Relaxed structures from a DFT study of these cases:
- a 2-atom Re cluster on bare cubic TaN(100), distorted
- a single Re adatom on bare cubic TaN(100), distorted
- a 3-atom Re cluster on bare cubic TaN(100), distorted
- a 4-atom Re cluster on bare cubic TaN(100), distorted
- a 5-atom Re cluster on bare cubic TaN(100), distorted
- a 6-atom Re cluster on bare cubic TaN(100), distorted

They can include metastable forms and reference structures, such as a clean host or a free molecule. Learned potentials proposed many of the starting structures, and made any amorphous part.

A slab (N48Re5Ta48, net moment 0.8 μB), relaxed in RPBE with the first 32 atoms held:
101
Lattice="12.4087 0 0 0 12.4087 0 0 0 23.4" pbc="T T F"
N 0 0 2
N 3.102 0 2
N 6.204 0 2
N 9.307 0 2
Ta 1.551 1.551 2
Ta 4.653 1.551 2
Ta 7.755 1.551 2
Ta 10.858 1.551 2
N 0 3.102 2
N 3.102 3.102 2
N 6.204 3.102 2
N 9.307 3.102 2
Ta 1.551 4.653 2
Ta 4.653 4.653 2
Ta 7.755 4.653 2
Ta 10.858 4.653 2
N 0 6.204 2
N 3.102 6.204 2
N 6.204 6.204 2
N 9.307 6.204 2
Ta 1.551 7.755 2
Ta 4.653 7.755 2
Ta 7.755 7.755 2
Ta 10.858 7.755 2
N 0 9.306 2
N 3.102 9.306 2
N 6.204 9.306 2
N 9.307 9.306 2
Ta 1.551 10.858 2
Ta 4.653 10.858 2
Ta 7.755 10.858 2
Ta 10.858 10.858 2
Ta 0.144 0.045 4.11
Ta 2.964 0.049 4.134
N 7.771 4.49 4.143
N 10.842 4.834 4.143
N 7.761 7.935 4.143
Ta 3.26 9.283 4.129
Ta 12.249 9.277 4.121
N 1.553 10.727 4.121
N 7.765 10.71 4.141
Ta 9.188 0.022 4.215
N 4.671 1.408 4.2
N 10.859 1.413 4.233
N 7.773 1.727 4.158
Ta 3.236 3.091 4.195
Ta 9.465 3.112 4.214
N 1.558 4.529 4.151
N 4.654 4.82 4.166
Ta 2.983 6.238 4.178
Ta 6.339 6.215 4.247
Ta 9.154 6.217 4.185
N 4.674 7.603 4.221
N 10.825 7.601 4.236
N 1.549 7.906 4.217
Ta 9.477 9.309 4.172
N 4.644 11.008 4.21
N 10.87 11.01 4.243
Ta 6.319 0.007 4.263
N 1.548 1.727 4.288
Ta 6.1 3.11 4.281
Ta 12.282 3.104 4.287
Ta 0.097 6.242 4.305
Ta 6.075 9.308 4.3
N 12.376 0.029 6.264
N 3.195 0.062 6.275
Ta 7.705 1.59 6.299
Ta 4.728 4.601 6.301
Ta 7.686 4.618 6.3
Ta 10.885 4.627 6.292
Ta 1.49 4.727 6.297
Ta 7.705 7.737 6.282
N 3.068 9.292 6.257
N 0.017 9.368 6.253
Ta 7.702 10.86 6.282
Ta 4.724 1.622 6.417
Ta 1.578 10.934 6.359
N 9.258 0.011 6.537
Ta 10.911 1.569 6.467
N 3.092 3.156 6.531
N 3.125 6.191 6.48
N 9.3 6.225 6.521
Ta 1.497 7.68 6.503
Ta 10.991 7.758 6.546
Ta 4.706 7.86 6.492
N 9.305 9.294 6.47
Ta 4.747 10.826 6.496
Ta 1.544 1.601 6.583
N 9.31 3.112 6.616
Ta 10.808 10.867 6.56
N 6.23 0.017 6.675
N 0.027 3.146 6.703
N 6.181 6.214 6.697
N 12.36 6.138 6.779
N 6.298 9.308 6.766
N 6.242 3.122 6.879
Re 0.253 9.545 8.339
Re 2.839 9.557 8.349
Re 0.253 12.117 8.359
Re 2.822 12.138 8.369
Re 1.562 10.81 10.083

A slab (N48Re6Ta48), relaxed in PBEsol with the first 32 atoms held:
102
Lattice="12.4087 0 0 0 12.4087 0 0 0 23.4" pbc="T T F"
N 0 0 2
N 3.102 0 2
N 6.204 0 2
N 9.307 0 2
Ta 1.551 1.551 2
Ta 4.653 1.551 2
Ta 7.755 1.551 2
Ta 10.858 1.551 2
N 0 3.102 2
N 3.102 3.102 2
N 6.204 3.102 2
N 9.307 3.102 2
Ta 1.551 4.653 2
Ta 4.653 4.653 2
Ta 7.755 4.653 2
Ta 10.858 4.653 2
N 0 6.204 2
N 3.102 6.204 2
N 6.204 6.204 2
N 9.307 6.204 2
Ta 1.551 7.755 2
Ta 4.653 7.755 2
Ta 7.755 7.755 2
Ta 10.858 7.755 2
N 0 9.306 2
N 3.102 9.306 2
N 6.204 9.306 2
N 9.307 9.306 2
Ta 1.551 10.858 2
Ta 4.653 10.858 2
Ta 7.755 10.858 2
Ta 10.858 10.858 2
Ta 2.974 0.002 4.144
N 4.66 1.37 4.147
N 10.831 1.381 4.149
N 1.564 1.703 4.145
N 7.758 1.71 4.098
Ta 3.263 3.083 4.122
Ta 9.47 3.097 4.116
Ta 12.247 3.081 4.099
N 1.548 4.515 4.073
N 7.741 4.467 4.102
N 4.646 4.803 4.145
N 10.864 4.787 4.137
Ta 0.119 6.249 4.113
Ta 2.942 6.246 4.092
Ta 9.159 6.176 4.143
N 4.66 7.598 4.134
N 10.823 7.587 4.109
N 1.555 7.935 4.117
N 7.784 7.912 4.118
Ta 3.244 9.3 4.142
N 1.543 10.708 4.115
N 7.785 10.671 4.117
N 4.659 11.017 4.115
N 10.849 11.028 4.108
Ta 9.148 12.403 4.148
Ta 0.108 0.024 4.236
Ta 6.061 3.082 4.215
Ta 6.32 6.196 4.205
Ta 6.095 9.3 4.198
Ta 9.472 9.304 4.159
Ta 12.285 9.286 4.2
Ta 6.342 12.394 4.185
Ta 7.691 1.505 6.183
N 12.345 3.166 6.23
Ta 7.702 4.63 6.212
Ta 1.503 4.736 6.213
N 3.243 6.2 6.231
Ta 7.7 7.769 6.2
Ta 10.901 7.823 6.247
Ta 4.729 10.807 6.207
Ta 7.682 10.829 6.201
Ta 10.88 10.831 6.199
Ta 1.485 10.903 6.221
Ta 1.503 1.391 6.32
Ta 10.99 1.472 6.33
Ta 4.736 1.556 6.29
N 9.285 2.996 6.323
N 3.1 3.066 6.25
Ta 4.849 4.621 6.336
N 12.22 6.131 6.32
Ta 4.721 7.82 6.27
N 9.241 6.244 6.399
N 3.118 9.34 6.384
N 3.119 12.371 6.418
N 9.296 12.391 6.422
N 6.238 6.218 6.536
Ta 1.567 7.837 6.495
N 0.013 9.336 6.503
N 9.296 9.324 6.47
N 6.274 3.048 6.614
N 12.366 12.308 6.639
N 6.187 12.381 6.593
Ta 10.552 4.623 6.741
N 6.238 9.312 6.672
Re 0.3 3.288 8.174
Re 2.777 3.388 8.165
Re 2.895 5.874 8.163
Re 0.208 5.999 8.309
Re 1.655 7.727 9.026
Re 10.903 4.553 9.161

A slab (N48Re6Ta48), relaxed in PBEsol with the first 32 atoms held:
102
Lattice="12.4087 0 0 0 12.4087 0 0 0 23.4" pbc="T T F"
N 0 0 2
N 3.102 0 2
N 6.204 0 2
N 9.307 0 2
Ta 1.551 1.551 2
Ta 4.653 1.551 2
Ta 7.755 1.551 2
Ta 10.858 1.551 2
N 0 3.102 2
N 3.102 3.102 2
N 6.204 3.102 2
N 9.307 3.102 2
Ta 1.551 4.653 2
Ta 4.653 4.653 2
Ta 7.755 4.653 2
Ta 10.858 4.653 2
N 0 6.204 2
N 3.102 6.204 2
N 6.204 6.204 2
N 9.307 6.204 2
Ta 1.551 7.755 2
Ta 4.653 7.755 2
Ta 7.755 7.755 2
Ta 10.858 7.755 2
N 0 9.306 2
N 3.102 9.306 2
N 6.204 9.306 2
N 9.307 9.306 2
Ta 1.551 10.858 2
Ta 4.653 10.858 2
Ta 7.755 10.858 2
Ta 10.858 10.858 2
N 4.663 1.404 4.097
N 10.877 1.386 4.091
N 1.546 1.728 4.104
N 7.743 1.712 4.127
N 10.865 4.813 4.103
Ta 0.177 6.2 4.138
Ta 2.963 6.198 4.106
Ta 6.384 6.181 4.089
N 4.691 7.611 4.077
N 10.88 7.593 4.097
Ta 3.281 9.327 4.066
Ta 6.078 9.363 4.095
N 10.866 11.034 4.099
Ta 0.166 12.406 4.142
Ta 6.356 12.376 4.128
Ta 2.95 0.004 4.16
Ta 9.161 0.008 4.176
Ta 3.237 3.139 4.219
Ta 6.068 3.127 4.162
Ta 9.424 3.1 4.202
Ta 12.278 3.119 4.172
N 1.552 4.498 4.168
N 7.782 4.483 4.157
N 4.66 4.818 4.178
Ta 9.178 6.2 4.182
N 1.57 7.91 4.186
N 7.765 7.909 4.157
Ta 9.444 9.295 4.18
Ta 12.308 9.307 4.194
N 1.574 10.697 4.179
N 7.796 10.704 4.179
N 4.648 11.038 4.202
Ta 1.553 1.593 6.186
Ta 10.851 1.588 6.179
Ta 4.591 1.681 6.213
Ta 10.835 4.613 6.191
N 3.073 6.216 6.218
N 6.201 6.175 6.19
Ta 4.655 7.755 6.243
Ta 10.835 7.76 6.189
N 3.088 9.331 6.171
N 6.272 9.277 6.192
Ta 10.897 10.827 6.181
N 6.142 0.069 6.292
Ta 7.84 1.483 6.263
Ta 1.599 4.639 6.349
Ta 7.812 4.722 6.335
Ta 1.518 10.808 6.343
N 3.028 0.073 6.438
N 6.233 3.091 6.418
Ta 4.613 4.596 6.401
N 12.4 6.199 6.399
Ta 7.85 7.688 6.386
Ta 1.508 7.81 6.429
Ta 7.87 10.881 6.425
Ta 4.489 11.001 6.434
N 0.011 0.03 6.465
N 12.398 3.118 6.535
N 9.412 6.184 6.542
N 9.341 9.311 6.517
N 12.357 9.282 6.539
N 9.426 12.403 6.471
N 3.057 3.087 6.626
N 9.288 3.094 6.576
Re 3.415 6.513 8.219
Re 5.981 6.56 8.205
Re 3.373 9.068 8.19
Re 5.945 9.299 8.221
Re 6.296 11.733 8.196
Re 4.767 7.878 9.865

A slab (N48Re6Ta48), relaxed in PBEsol with the first 32 atoms held:
102
Lattice="12.4087 0 0 0 12.4087 0 0 0 23.4" pbc="T T F"
N 0 0 2
N 3.102 0 2
N 6.204 0 2
N 9.307 0 2
Ta 1.551 1.551 2
Ta 4.653 1.551 2
Ta 7.755 1.551 2
Ta 10.858 1.551 2
N 0 3.102 2
N 3.102 3.102 2
N 6.204 3.102 2
N 9.307 3.102 2
Ta 1.551 4.653 2
Ta 4.653 4.653 2
Ta 7.755 4.653 2
Ta 10.858 4.653 2
N 0 6.204 2
N 3.102 6.204 2
N 6.204 6.204 2
N 9.307 6.204 2
Ta 1.551 7.755 2
Ta 4.653 7.755 2
Ta 7.755 7.755 2
Ta 10.858 7.755 2
N 0 9.306 2
N 3.102 9.306 2
N 6.204 9.306 2
N 9.307 9.306 2
Ta 1.551 10.858 2
Ta 4.653 10.858 2
Ta 7.755 10.858 2
Ta 10.858 10.858 2
N 4.653 1.404 4.117
N 10.858 1.399 4.067
N 1.539 1.717 4.15
N 7.768 1.717 4.149
Ta 9.466 3.139 4.096
Ta 12.25 3.139 4.096
N 4.653 4.843 4.118
N 4.653 7.593 4.104
N 10.857 7.593 4.091
N 1.569 7.932 4.098
N 7.739 7.932 4.099
Ta 9.463 9.307 4.125
Ta 12.254 9.306 4.126
N 1.562 10.685 4.115
N 7.745 10.686 4.115
N 4.654 11.033 4.101
N 10.858 10.992 4.135
Ta 0.148 12.392 4.126
Ta 9.159 12.392 4.126
Ta 2.946 0.01 4.192
Ta 6.361 0.01 4.191
Ta 3.22 3.125 4.17
Ta 6.088 3.124 4.17
N 1.543 4.509 4.153
N 7.764 4.508 4.153
N 10.858 4.841 4.195
Ta 0.139 6.204 4.196
Ta 2.965 6.213 4.191
Ta 6.34 6.213 4.192
Ta 9.168 6.205 4.192
Ta 3.251 9.317 4.17
Ta 6.058 9.318 4.171
Ta 4.654 1.546 6.198
Ta 10.856 1.6 6.233
N 0.063 3.149 6.186
N 9.243 3.155 6.187
Ta 4.657 4.677 6.201
Ta 1.573 7.701 6.184
Ta 4.659 7.717 6.195
Ta 7.726 7.7 6.185
Ta 10.862 7.755 6.207
Ta 4.655 10.849 6.185
Ta 1.6 4.682 6.312
Ta 7.699 4.684 6.311
N 0.089 9.285 6.336
N 9.22 9.282 6.333
Ta 1.638 10.976 6.288
Ta 7.67 10.975 6.288
N 9.376 12.313 6.257
N 12.34 12.315 6.257
Ta 1.621 1.528 6.392
Ta 7.688 1.528 6.391
Ta 10.861 4.75 6.414
N 3.188 0.017 6.525
N 6.12 0.018 6.527
N 3.139 3.108 6.469
N 6.169 3.105 6.473
N 0.014 6.236 6.519
N 9.293 6.236 6.509
N 3.108 9.302 6.485
N 6.2 9.304 6.492
N 3.126 6.212 6.596
N 6.18 6.212 6.608
Ta 10.858 10.576 6.682
Re 9.555 2.866 8.17
Re 12.161 2.866 8.17
Re 9.504 0.272 8.277
Re 12.212 0.272 8.277
Re 10.858 10.877 9.107
Re 10.858 1.594 9.871

A slab (N48Re6Ta48), relaxed in PBEsol with the first 32 atoms held:
102
Lattice="12.4087 0 0 0 12.4087 0 0 0 23.4" pbc="T T F"
N 0 0 2
N 3.102 0 2
N 6.204 0 2
N 9.307 0 2
Ta 1.551 1.551 2
Ta 4.653 1.551 2
Ta 7.755 1.551 2
Ta 10.858 1.551 2
N 0 3.102 2
N 3.102 3.102 2
N 6.204 3.102 2
N 9.307 3.102 2
Ta 1.551 4.653 2
Ta 4.653 4.653 2
Ta 7.755 4.653 2
Ta 10.858 4.653 2
N 0 6.204 2
N 3.102 6.204 2
N 6.204 6.204 2
N 9.307 6.204 2
Ta 1.551 7.755 2
Ta 4.653 7.755 2
Ta 7.755 7.755 2
Ta 10.858 7.755 2
N 0 9.306 2
N 3.102 9.306 2
N 6.204 9.306 2
N 9.307 9.306 2
Ta 1.551 10.858 2
Ta 4.653 10.858 2
Ta 7.755 10.858 2
Ta 10.858 10.858 2
N 4.63 1.383 4.096
N 10.869 1.419 4.108
N 1.553 1.724 4.099
N 7.716 1.722 4.104
N 4.638 4.822 4.08
N 10.829 4.803 4.13
Ta 2.935 6.211 4.11
Ta 6.315 6.223 4.146
Ta 9.124 6.184 4.074
N 4.645 7.635 4.104
N 10.847 7.599 4.061
N 1.528 7.888 4.138
N 7.762 7.914 4.118
Ta 9.476 9.344 4.08
Ta 12.271 9.32 4.105
N 1.543 10.711 4.131
N 7.782 10.728 4.129
Ta 9.171 0.035 4.156
Ta 3.226 3.116 4.155
Ta 6.061 3.112 4.199
Ta 9.406 3.116 4.192
Ta 12.274 3.145 4.186
N 1.549 4.499 4.159
N 7.721 4.498 4.172
Ta 3.23 9.318 4.156
N 4.633 11.018 4.17
N 10.853 11.043 4.199
Ta 0.131 12.404 4.192
Ta 2.95 12.391 4.162
Ta 6.311 12.382 4.18
Ta 0.121 6.185 4.28
Ta 6.101 9.333 4.251
Ta 1.512 1.475 6.183
Ta 7.722 1.526 6.189
Ta 4.682 1.633 6.178
Ta 10.864 1.629 6.201
Ta 4.703 4.642 6.157
N 9.28 6.199 6.177
N 3.295 6.274 6.23
Ta 10.899 7.693 6.226
N 2.913 9.255 6.243
N 9.336 9.333 6.153
N 12.402 9.295 6.217
Ta 10.784 4.621 6.315
Ta 7.651 7.729 6.344
Ta 1.463 10.858 6.286
Ta 7.754 10.883 6.348
N 9.313 0.067 6.448
N 3.091 3.118 6.435
Ta 1.469 4.606 6.392
Ta 7.77 4.636 6.357
N 6.169 6.174 6.411
Ta 4.718 7.904 6.36
Ta 4.739 10.861 6.394
Ta 10.865 10.941 6.437
N 3.107 12.383 6.438
N 6.16 0.073 6.513
N 12.361 0.067 6.522
N 9.259 3.044 6.525
N 0.022 3.075 6.533
Ta 1.537 7.565 6.492
N 6.22 3.106 6.571
N 1.347 5.952 7.818
N 4.934 9.39 7.758
Re 6.804 9.318 8.094
Re 9.446 6.5 8.199
Re 11.986 6.554 8.23
Re 9.351 9.101 8.203
Re 11.951 9.102 8.22
Re 10.617 7.879 9.9

A slab (N48Re6Ta48, net moment 0.7 μB), relaxed in r2SCAN+rVV10 with the first 32 atoms held:
102
Lattice="12.4087 0 0 0 12.4087 0 0 0 23.4" pbc="T T F"
N 0 0 2
N 3.102 0 2
N 6.204 0 2
N 9.307 0 2
Ta 1.551 1.551 2
Ta 4.653 1.551 2
Ta 7.755 1.551 2
Ta 10.858 1.551 2
N 0 3.102 2
N 3.102 3.102 2
N 6.204 3.102 2
N 9.307 3.102 2
Ta 1.551 4.653 2
Ta 4.653 4.653 2
Ta 7.755 4.653 2
Ta 10.858 4.653 2
N 0 6.204 2
N 3.102 6.204 2
N 6.204 6.204 2
N 9.307 6.204 2
Ta 1.551 7.755 2
Ta 4.653 7.755 2
Ta 7.755 7.755 2
Ta 10.858 7.755 2
N 0 9.306 2
N 3.102 9.306 2
N 6.204 9.306 2
N 9.307 9.306 2
Ta 1.551 10.858 2
Ta 4.653 10.858 2
Ta 7.755 10.858 2
Ta 10.858 10.858 2
N 7.752 1.718 4.09
Ta 12.243 3.045 4.094
Ta 3.286 3.067 4.111
Ta 9.496 3.075 4.108
N 7.75 4.439 4.137
N 1.545 4.514 4.072
N 4.65 4.805 4.145
N 10.87 4.77 4.117
Ta 2.933 6.248 4.1
Ta 9.124 6.161 4.14
Ta 0.127 6.263 4.125
N 1.574 7.949 4.133
N 7.817 7.914 4.116
Ta 3.256 9.312 4.121
N 1.53 10.705 4.148
N 7.82 10.664 4.123
N 4.667 11.024 4.142
N 10.858 11.045 4.098
Ta 2.974 12.395 4.121
Ta 9.135 0.007 4.152
N 4.662 1.346 4.183
N 1.582 1.693 4.157
Ta 6.341 6.187 4.208
N 4.66 7.597 4.162
N 10.8 7.559 4.152
Ta 6.123 9.304 4.225
Ta 9.509 9.306 4.159
Ta 12.281 9.276 4.243
Ta 6.366 12.381 4.207
Ta 0.099 0.031 4.302
N 10.826 1.379 4.263
Ta 6.064 3.07 4.27
Ta 7.707 1.501 6.19
N 3.065 3.058 6.224
N 12.293 3.201 6.229
Ta 7.667 4.608 6.248
Ta 1.485 4.736 6.238
N 3.264 6.193 6.234
Ta 7.656 7.802 6.219
Ta 4.79 10.737 6.247
Ta 7.671 10.763 6.231
Ta 10.896 10.786 6.207
Ta 1.491 1.373 6.347
Ta 4.762 1.62 6.347
N 9.309 2.999 6.298
N 12.193 6.089 6.337
Ta 4.777 7.838 6.301
Ta 10.957 7.801 6.285
Ta 1.482 10.904 6.252
Ta 4.842 4.588 6.355
N 9.239 6.228 6.355
N 3.124 9.314 6.361
N 3.114 12.364 6.367
N 9.318 12.385 6.405
Ta 11.072 1.42 6.459
N 6.224 6.203 6.543
Ta 1.554 7.788 6.532
N 9.317 9.285 6.473
N 0.047 9.327 6.568
N 6.176 12.383 6.577
N 6.309 3.039 6.722
Ta 10.531 4.614 6.823
N 12.369 12.247 6.753
N 6.258 9.309 6.898
Re 0.293 3.243 8.188
Re 2.78 3.346 8.164
Re 2.904 5.831 8.18
Re 0.211 5.981 8.348
Re 1.686 7.689 9.059
Re 10.924 4.527 9.22

A slab (N48Re6Ta48), relaxed in RPBE with the first 32 atoms held:
102
Lattice="12.4087 0 0 0 12.4087 0 0 0 23.4" pbc="T T F"
N 0 0 2
N 3.102 0 2
N 6.204 0 2
N 9.307 0 2
Ta 1.551 1.551 2
Ta 4.653 1.551 2
Ta 7.755 1.551 2
Ta 10.858 1.551 2
N 0 3.102 2
N 3.102 3.102 2
N 6.204 3.102 2
N 9.307 3.102 2
Ta 1.551 4.653 2
Ta 4.653 4.653 2
Ta 7.755 4.653 2
Ta 10.858 4.653 2
N 0 6.204 2
N 3.102 6.204 2
N 6.204 6.204 2
N 9.307 6.204 2
Ta 1.551 7.755 2
Ta 4.653 7.755 2
Ta 7.755 7.755 2
Ta 10.858 7.755 2
N 0 9.306 2
N 3.102 9.306 2
N 6.204 9.306 2
N 9.307 9.306 2
Ta 1.551 10.858 2
Ta 4.653 10.858 2
Ta 7.755 10.858 2
Ta 10.858 10.858 2
N 7.75 1.713 4.14
Ta 12.269 3.063 4.133
N 1.545 4.52 4.131
Ta 2.954 6.237 4.135
Ta 2.994 0 4.172
Ta 9.155 0.006 4.191
N 4.661 1.374 4.221
N 1.57 1.685 4.21
Ta 3.255 3.077 4.155
Ta 9.463 3.092 4.15
N 7.736 4.471 4.15
N 4.644 4.793 4.199
N 10.872 4.769 4.16
Ta 0.114 6.249 4.156
Ta 9.16 6.172 4.179
N 4.652 7.609 4.193
N 10.821 7.589 4.158
N 1.563 7.923 4.167
N 7.799 7.895 4.168
Ta 3.227 9.307 4.174
Ta 9.47 9.306 4.222
N 1.528 10.728 4.166
N 7.801 10.684 4.159
N 4.665 11.008 4.185
N 10.852 11.026 4.155
Ta 6.341 12.394 4.243
Ta 0.077 0.037 4.333
N 10.825 1.407 4.277
Ta 6.07 3.077 4.315
Ta 6.314 6.196 4.258
Ta 6.129 9.302 4.253
Ta 12.294 9.281 4.29
Ta 7.695 1.521 6.278
N 3.062 3.07 6.32
N 12.288 3.202 6.32
Ta 7.679 4.617 6.313
Ta 1.485 4.741 6.337
N 3.239 6.213 6.329
Ta 7.661 7.833 6.315
Ta 4.774 10.764 6.328
Ta 7.67 10.78 6.317
Ta 10.891 10.828 6.306
Ta 1.476 10.902 6.329
Ta 1.497 1.382 6.444
Ta 4.74 1.607 6.436
N 9.308 3.014 6.388
Ta 4.828 4.607 6.45
N 12.208 6.11 6.425
N 9.238 6.235 6.44
Ta 4.762 7.843 6.385
Ta 10.923 7.802 6.366
Ta 11.045 1.43 6.538
N 3.118 9.337 6.466
N 3.123 12.369 6.475
N 9.304 12.405 6.506
N 6.239 6.217 6.648
N 9.31 9.311 6.604
Ta 1.567 7.829 6.667
N 0.017 9.331 6.658
N 6.183 12.39 6.71
N 6.29 3.056 6.829
N 12.379 12.266 6.896
Ta 10.537 4.62 6.958
N 6.243 9.328 7.032
Re 0.289 3.243 8.318
Re 2.792 3.34 8.293
Re 2.92 5.845 8.312
Re 0.199 6.017 8.487
Re 1.695 7.722 9.228
Re 10.92 4.54 9.394

A slab (N48Re6Ta48, net moment 0.2 μB), relaxed in RPBE with the first 32 atoms held:
102
Lattice="12.4087 0 0 0 12.4087 0 0 0 23.4" pbc="T T F"
N 0 0 2
N 3.102 0 2
N 6.204 0 2
N 9.307 0 2
Ta 1.551 1.551 2
Ta 4.653 1.551 2
Ta 7.755 1.551 2
Ta 10.858 1.551 2
N 0 3.102 2
N 3.102 3.102 2
N 6.204 3.102 2
N 9.307 3.102 2
Ta 1.551 4.653 2
Ta 4.653 4.653 2
Ta 7.755 4.653 2
Ta 10.858 4.653 2
N 0 6.204 2
N 3.102 6.204 2
N 6.204 6.204 2
N 9.307 6.204 2
Ta 1.551 7.755 2
Ta 4.653 7.755 2
Ta 7.755 7.755 2
Ta 10.858 7.755 2
N 0 9.306 2
N 3.102 9.306 2
N 6.204 9.306 2
N 9.307 9.306 2
Ta 1.551 10.858 2
Ta 4.653 10.858 2
Ta 7.755 10.858 2
Ta 10.858 10.858 2
N 7.625 1.493 4.128
N 10.907 4.795 4.15
Ta 6.226 6.108 4.142
N 7.817 10.853 4.115
Ta 9.333 0.07 4.202
N 11.087 1.3 4.183
N 1.583 1.518 4.167
N 4.591 1.463 4.188
Ta 9.357 3.038 4.178
Ta 12.304 3.07 4.219
Ta 6.131 3.152 4.208
N 1.515 4.611 4.158
N 7.852 4.616 4.174
N 4.522 4.763 4.198
Ta 9.283 6.333 4.249
Ta 0.183 6.362 4.217
Ta 2.922 6.364 4.156
N 4.66 7.749 4.221
N 7.582 7.824 4.219
N 11.017 7.841 4.172
Ta 0.234 9.338 4.169
Ta 3.088 9.362 4.159
Ta 6.059 9.487 4.175
N 10.863 10.811 4.153
Ta 0.238 12.176 4.199
Ta 3.105 12.195 4.194
Ta 6.058 12.208 4.187
Ta 9.296 9.187 4.253
Ta 3.128 3.128 4.353
N 1.615 7.899 4.931
N 1.676 10.741 5.016
N 4.554 10.821 4.984
Ta 1.61 1.591 6.326
Ta 4.621 1.619 6.325
Ta 10.778 1.636 6.321
Ta 7.914 1.667 6.307
Ta 10.74 4.518 6.318
N 6.234 6.137 6.275
N 3.105 6.169 6.34
Ta 10.787 7.738 6.303
Ta 10.822 10.793 6.293
N 6.243 0.105 6.352
N 6.228 9.287 6.442
Ta 4.64 4.531 6.496
Ta 7.854 4.578 6.462
N 12.367 6.183 6.482
Ta 4.612 7.714 6.539
Ta 7.836 7.719 6.513
N 9.293 12.369 6.492
N 12.389 12.397 6.531
N 6.252 3.034 6.562
N 0.017 3.101 6.559
Ta 1.685 4.586 6.555
N 9.375 6.159 6.635
N 3.127 9.287 6.629
N 9.24 9.35 6.614
N 3.111 3.031 6.849
N 3.072 0.053 6.886
N 12.291 9.292 6.886
Ta 1.454 7.812 6.971
Ta 1.582 10.732 7.035
Ta 7.611 10.942 6.961
N 9.36 3.069 7.129
Ta 4.543 10.921 7.106
Re 6.041 6.269 8.363
Re 3.466 6.25 8.461
Re 3.44 8.815 8.68
Re 6.05 8.897 8.661
Re 6.499 11.175 9.082
Re 4.865 7.411 10.246
